Within DFT-r2SCAN, an In atom (with a share of the trapped electrons; neighbours O at 2.12, 2.14, 2.39 and 2.43 Å; nearest metal Ga at 2.64 Å; 1.92 Å from the defect) at an O vacancy (charge 0; the missing O was bonded to 1 In, 1 Ga and 2 Zn; nearest metals Ga at 1.5 Å, In at 1.9 Å, Zn at 2.4 Å, Zn at 2.5 Å and Zn at 3.6 Å) in low-density amorphous InGaZnO₄ (5.24 g/cm³) (remark: such values missed their lab check, which had only other elements; a learned potential made the glass) is found to have a quadrupole coupling C_Q of ¹¹⁵In of -364 MHz and a field-gradient asymmetry η of 0.55.